Calculated properties

amorphous In-Ga-Zn oxide (In:Ga:Zn = 1:1:4), Zn atom (bonded to 4 O; 2.87 Å from the defect) at interstitial H (charge -1; as a hydroxyl; nearest metals Zn at 2.2 Å, Zn at 2.3 Å, In at 2.5 Å, Zn at 2.7 Å and Zn at 2.9 Å); DFT-r2SCAN (remark: not checked against measurements; a learned potential made the glass; metals trap two of the electrons, and in HSE06 such forms are almost never as stable as charge +1; includes a lasting rearrangement of the glass; without the cell's charged background, about 0.2 eV higher per unit of positive charge; with the core hole its sign may differ); initial-state Zn 1s binding-energy shift (relative to its element's mean in the defect-free film) -0.07 eV; initial-state Zn 1s binding-energy shift (relative to the same atom without the defect) 0.14 eV
Ru(0001) with adsorbed BBB; r2SCAN+rVV10//rev-vdW-DF2 (remark: the same calculation in rev-vdW-DF2 missed its lab check); formation energy (against BH3(g) and H2(g)) -4.30 eV
gas-phase reaction SbH2Et → SbH3 + C2H4; transition-state theory on PBE0-D3(BJ) (remark: not checked against measurements); log10 of the high-pressure rate constant in s⁻¹ (200 °C) -12.9; log10 of the high-pressure rate constant in s⁻¹ (300 °C) -8.2; log10 of the high-pressure rate constant in s⁻¹ (400 °C) -5.0
GaCl3/hydroxylated bixbyite In2O3(111), bridging OH density 3.4 nm⁻², non-dissociative adsorption, θ = 0.56 nm⁻²; r2SCAN+rVV10 (remark: not checked against measurements; counts from the monomer, though the vapour can be largely dimers); adsorption energy (negative if bound) -2.78 eV
the reaction Si2H6* + F* → SiH3SiH2* + HF* on Si-terminated tetragonal WSi2(112); harmonic transition-state theory on RPBE//rev-vdW-DF2; log10 of the forward rate constant in s⁻¹ (200 °C, per site at unit coverages) -8.9; log10 of the forward rate constant in s⁻¹ (300 °C, per site at unit coverages) -5.2; log10 of the forward rate constant in s⁻¹ (400 °C, per site at unit coverages) -2.6; log10 of the backward rate constant in s⁻¹ (300 °C, per site at unit coverages) 1.1
the Rh adatom on fcc Rh(210), in a larger cell of 180 sites, ideal cut; RPBE (remark: not checked against measurements; this ideal face wouldn't be stable in equilibrium); formation energy (against the bulk) -0.04 eV
Ag/h-BN (one Ag atom, pristine unsupported monolayer), transition state for permeation through the layer; r2SCAN+rVV10; deformation energy of the sheet 11.24 eV
w-aluminum nitride, C–Si complex (C_N–Si_Al), lowest formation energy configuration for each q; DFT-HSE06 (remark: not checked against measurements); lowest principal value of the elastic dipole (positive if it expands the crystal) (charge 0) -0.4 eV; middle principal value of the elastic dipole (positive if it expands the crystal) (charge 0) 0.0 eV; highest principal value of the elastic dipole (positive if it expands the crystal) (charge 0) 0.9 eV
YCu2Sn2 [P4/nmm], r2SCAN-relaxed structure; DFT-r2SCAN; product ρλ of resistivity and mean free path (constant mean free path, along a) 14.7 ×10⁻¹⁶ Ω m²; product ρλ of resistivity and mean free path (constant mean free path, along c) 20.4 ×10⁻¹⁶ Ω m²; product ρλ of resistivity and mean free path (constant mean free path, from the conductivity's mean over directions) 16.2 ×10⁻¹⁶ Ω m²
baddeleyite-type hafnium oxide, Cd-for-Hf substitution (Cd_Hf), spin-polarized, total moment 0 μB at charge state 0 and 1 μB at charge state -1; DFT-r2SCAN (remark: one charge is never the lowest (negative U); one vibration describes it poorly; from an extrapolated curve; such values missed their lab check); Huang Rhys factor (charge 0, from the geometry of charge -1) 22
copper [Fm-3m], (100) slab, no reconstruction; LDA on rescaled PBEsol geometries (remark: not checked against measurements); work function 4.90 eV [observed: work function = 4.59 eV (fcc, single crystal, (100) face, photoemission)]
beta-gallium oxide [C2/m], Te-for-O substitution (Te_O), O site type: 3 × Ga at mean 1.91 Å, spin polarization 0 μB at q = +2 and 1 μB at q = +1; DD-r2SCAN (remark: a lower electronic state was found; one charge is never the lowest (negative U); one vibration describes it poorly; from an extrapolated curve; such barriers missed their lab check, and real ones can be far lower); classical capture barrier from the configuration-coordinate curves (electron capture at charge +2) 0.11 eV